Calculated properties

monoclinic HfSn3O8 [P2] was studied in HSE, where its energy of mixing from SnO2 and HfO2 in the Pbcn structure equals 10.03 meV/atom.